DFT results

Crystal	Symmetry	Method	Result
NPbSc2	No. 194	r²SCAN	phonon-limited resistivity at 300 K along the best direction in r2SCAN 13.77 μΩ cm; ratio of the highest to the lowest resistivity by direction in r2SCAN 4.96; phonon-limited resistivity at 77 K by Ziman's formula in r2SCAN 1.76 μΩ cm; rise of the phonon-limited resistivity with temperature at 300 K in r2SCAN 0.415 % per K; Drude lifetime of the electrons at 300 K in r2SCAN 17.0 fs; plasma energy in r2SCAN 3.91 eV
B6Ti2Zr	No. 191	r²SCAN	phonon-limited resistivity at 300 K along the best direction in r2SCAN 6.03 μΩ cm; ratio of the highest to the lowest resistivity by direction in r2SCAN 1.24; phonon-limited resistivity at 77 K by Ziman's formula in r2SCAN 0.22 μΩ cm; rise of the phonon-limited resistivity with temperature at 300 K in r2SCAN 0.525 % per K; Drude lifetime of the electrons at 300 K in r2SCAN 49.1 fs; plasma energy in r2SCAN 3.93 eV
beta-divanadium hydride	No. 12	r²SCAN	phonon-limited resistivity at 300 K along the best direction in r2SCAN 17.92 μΩ cm
Hf5MgN6	No. 12	r²SCAN	phonon-limited resistivity at 300 K along the best direction in r2SCAN 17.98 μΩ cm
HfN2Sc	No. 194	r²SCAN	phonon-limited resistivity at 300 K along the best direction in r2SCAN 19.81 μΩ cm
C3Nb2Zr	No. 139	r²SCAN	phonon-limited resistivity at 300 K along the best direction in r2SCAN 23.25 μΩ cm; ratio of the highest to the lowest resistivity by direction in r2SCAN 1.61; phonon-limited resistivity at 77 K by Ziman's formula in r2SCAN 4.31 μΩ cm; rise of the phonon-limited resistivity with temperature at 300 K in r2SCAN 0.401 % per K; Drude lifetime of the electrons at 300 K in r2SCAN 4.0 fs; plasma energy in r2SCAN 6.25 eV
PdPtHg2	I4/mmm	r²SCAN	phonon-limited resistivity at 300 K along the best direction in r2SCAN 2.60 μΩ cm; ratio of the highest to the lowest resistivity by direction in r2SCAN 2.34; phonon-limited resistivity at 77 K by Ziman's formula 0.91 μΩ cm; rise of the phonon-limited resistivity with temperature at 300 K in r2SCAN 0.342 % per K; Drude lifetime of the electrons at 300 K in r2SCAN 25.3 fs; plasma energy in r2SCAN 6.77 eV
Sc3Hf3Os4Ir2	P4/mmm	r²SCAN	phonon-limited resistivity at 300 K along the best direction in r2SCAN 2.86 μΩ cm
HfO6Ti5	No. 189	r²SCAN	phonon-limited resistivity at 300 K along the best direction in r2SCAN 30.83 μΩ cm; ratio of the highest to the lowest resistivity by direction in r2SCAN 1.01; phonon-limited resistivity at 77 K by Ziman's formula in r2SCAN 2.40 μΩ cm; rise of the phonon-limited resistivity with temperature at 300 K in r2SCAN 0.445 % per K; Drude lifetime of the electrons at 300 K in r2SCAN 55.0 fs; plasma energy in r2SCAN 1.70 eV
C2Nd2Re	No. 62	r²SCAN	phonon-limited resistivity at 300 K along the best direction in r2SCAN 47.74 μΩ cm
Be3Ni2Si	No. 160	r²SCAN	phonon-limited resistivity at 300 K along the best direction in r2SCAN 24.51 μΩ cm
BeNi2Si2	No. 164	r²SCAN	phonon-limited resistivity at 300 K along the best direction in r2SCAN 6.13 μΩ cm; ratio of the highest to the lowest resistivity by direction in r2SCAN 1.22; phonon-limited resistivity at 77 K by Ziman's formula in r2SCAN 0.51 μΩ cm; rise of the phonon-limited resistivity with temperature at 300 K 0.431 % per K; Drude lifetime of the electrons at 300 K in r2SCAN 24.7 fs; plasma energy in r2SCAN 5.33 eV
NTc3	No. 187	r²SCAN	phonon-limited resistivity at 300 K along the best direction in r2SCAN 12.82 μΩ cm; ratio of the highest to the lowest resistivity by direction in r2SCAN 1.52; phonon-limited resistivity at 77 K by Ziman's formula in r2SCAN 1.42 μΩ cm; rise of the phonon-limited resistivity with temperature at 300 K in r2SCAN 0.415 % per K; Drude lifetime of the electrons at 300 K in r2SCAN 8.6 fs; plasma energy in r2SCAN 5.84 eV
MoNb2Se	No. 129	r²SCAN	phonon-limited resistivity at 300 K along the best direction in r2SCAN 58.12 μΩ cm; ratio of the highest to the lowest resistivity by direction in r2SCAN 5.61; phonon-limited resistivity at 77 K by Ziman's formula in r2SCAN 12.55 μΩ cm; rise of the phonon-limited resistivity with temperature at 300 K in r2SCAN 0.362 % per K; Drude lifetime of the electrons at 300 K in r2SCAN 6.8 fs; plasma energy in r2SCAN 3.01 eV
Sc2RhIr	Fm-3m	r²SCAN	phonon-limited resistivity at 300 K along the best direction in r2SCAN 4.60 μΩ cm; ratio of the highest to the lowest resistivity by direction in r2SCAN 1.00; phonon-limited resistivity at 77 K by Ziman's formula in r2SCAN 0.64 μΩ cm; rise of the phonon-limited resistivity with temperature at 300 K in r2SCAN 0.376 % per K; Drude lifetime of the electrons at 300 K 74.5 fs; plasma energy in r2SCAN 3.78 eV
B4Os3Re	No. 187	r²SCAN	phonon-limited resistivity at 300 K along the best direction in r2SCAN 8.46 μΩ cm; ratio of the highest to the lowest resistivity by direction in r2SCAN 1.95; phonon-limited resistivity at 77 K by Ziman's formula 0.99 μΩ cm; rise of the phonon-limited resistivity with temperature at 300 K in r2SCAN 0.425 % per K; Drude lifetime of the electrons at 300 K in r2SCAN 17.1 fs; plasma energy in r2SCAN 5.32 eV
LiC6	Cmmm	r²SCAN	phonon-limited resistivity at 300 K along the best direction in r2SCAN 3.95 μΩ cm
Zr3B4C	R-3m	r²SCAN	phonon-limited resistivity at 300 K along the best direction in r2SCAN 7.07 μΩ cm; ratio of the highest to the lowest resistivity by direction in r2SCAN 1.06; phonon-limited resistivity at 77 K by Ziman's formula in r2SCAN 0.34 μΩ cm; rise of the phonon-limited resistivity with temperature at 300 K in r2SCAN 0.522 % per K; Drude lifetime of the electrons at 300 K in r2SCAN 39.3 fs; plasma energy in r2SCAN 4.15 eV
As2NiPr2	No. 194	r²SCAN	phonon-limited resistivity at 300 K along the best direction in r2SCAN 47.45 μΩ cm